At the r2SCAN level, interstitial O near the interface of amorphous Al2O3 on amorphous InGaZnO4 (3.0 Å into the amorphous InGaZnO4 from interface 2, bonded to 1 In + 1 O + 1 Zn at charge 0, bonded to 1 Al + 2 In + 1 Zn at charge -2) (remark: one site in one model; includes a wider rearrangement of the stack; not converged with the cell's size; its depth differs with its charge; the same calculation in HSE06 missed its lab check) shows an effective correlation energy U for defect charge q = -1 of -0.24 eV.
At the PW6B95-D3(BJ)//ωB97X-D3(BJ) level, the reactant complex of the gas-phase protolysis MoO2(NH2)Br + NH3 → MoO2(NH2)2 + HBr (singlet) (remark: not checked against measurements) shows a ΔH_298 with respect to the isolated reactants of -52.1 kJ/mol.